DFT results

1. PtZnGe (F-43m): r2SCAN meta-GGA absorption cross section per particle volume (C_abs/V) for a small sphere immersed in water, 400 to 700 nm 32 μm²/μm³, absorption cross section per particle volume (C_abs/V) for a small sphere immersed in water, 700 to 1350 nm 2.0 μm²/μm³
2. MgCrF5 (P212121, no. 19): r²SCAN+U electron band mass 9.80 m0
3. Nb2NiZn (P4/mmm, no. 123): r2SCAN meta-GGA interband ε2 at 0.5 eV 62, interband ε2 at 0.75 eV 47, interband ε2 at 1 eV 38, interband ε2 at 1.25 eV 25, interband ε2 at 1.5 eV 23, interband ε2 at 2 eV 20
4. Nb5Rh4Zn (P4/mmm, no. 123): r2SCAN meta-GGA occupation n_4d per Nb atom 4.2, DOS-weighted average of E − EF over occupied Nb 4d states -2.34 eV, occupation n_4d per Rh atom 8.2, DOS-weighted average of E − EF over occupied Rh 4d states -2.99 eV, occupation n_3d per Zn atom 9.9, DOS-weighted average of E − EF over occupied Zn 3d states -7.16 eV